First-principles data

Crystal  Symmetry  System  Theory  Result
Pt₂Pd₃  I4/mmm, #139  (110) biaxial strain, ε∥ = +1.5%, ε⊥ = 0  r2SCAN-L  DOS near EF (about ±0.2 eV) 2.093 states/eV per atom; strain energy 7.897 meV per atom; average in-plane normal stress (+ tensile, − compressive) 5.543 GPa
Ir6SiGe  I-42m  +2.25% uniaxial strain along [001]  r2SCAN-L  DOS near EF (about ±0.2 eV) 0.597 states/eV per atom; strain energy 7.179 meV per atom; σ (uniaxial, tension positive) 7.085 GPa
In₂B₃AsBi₄  R3m, #160  -  HSE12s  DOS near EF (about ±0.2 eV) 0.319 states/eV per atom
HfCu₄Au  F-43m, #216  -  HSE06  DOS near EF (about ±0.2 eV) 0.387 states/eV per atom